Simulation summary

## AsCo₂O₅ [No. 15]
r²SCAN results
compression modulus: 126 GPa

## GeSb4S4 [P-3m1]
r2SCAN+rVV10 results
compression modulus: 33 GPa